formula, space group, functional, ρ_0 × λ (∥ c) [10⁻¹⁶ Ω m²]
TaRhPt2, P4/mmm, DFT-r2SCAN, 30.75